DFT results

At the TASK level, a vacant O site with NH introduced, near the interface of amorphous HfO2 on amorphous In2O3 (in the amorphous In2O3, 0.6 Å away from interface 1) (remark: one site in one model; shallow levels aren't counted; the passivant doesn't stay bonded at the defect; includes a wider rearrangement of the stack; a more oxidized form may be more stable) shows an equilibrium trap charge state with EF at Ev of a-In2O3 of 6 e.